Simulation summary

Hf2ZnC (R-3m), (11-20) surface, 6.5 Å film; r2SCAN; mean distance to the nearest neighbour: 2.320 Å; distance between the film's outermost nuclei: 4.863 Å; shortest distance between two atoms: 2.109 Å